Calculated properties

According to PBE0-D3(BJ)//ωB97X-D3(BJ), the reactant complex of the gas-phase reaction CoCp(CO) + SiH(OSiH3)3 → CoH(Si(OSiH3)3)Cp(CO) (triplet; second reactant: a molecular model of a hydride; surface modeled: silica) (remark: not checked against measurements) has a ΔH(298 K) relative to separated reactants of -40.5 kJ/mol.